Simulation summary

We ran PET-MAD, on structures that it relaxed and DFT didn't on the (110) surface of Heusler Rh2MnSn (Fm-3m) (remark: on (110)) and found that its dissociative adsorption barrier of gas-phase H2 (MLIP, on MLIP-relaxed structures) is 0.00 eV.
We ran PET-MAD, on structures that it relaxed and DFT didn't on the (001) surface of YRh2Si2 (I4/mmm) (remark: on the Y side of (001), next to Si and Y) and found that its dissociative adsorption barrier of gas-phase H2 (MLIP, on MLIP-relaxed structures) is 0.09 eV, its dissociation barrier of adsorbed H2 (MLIP, on MLIP-relaxed structures) is 0.17 eV, its transition-state energy for H2 dissociation (MLIP energies and geometries) is 0.09 eV and its dissociative adsorption energy of H2 with fragments on neighboring sites, relaxed and evaluated with a machine-learned potential is -0.46 eV.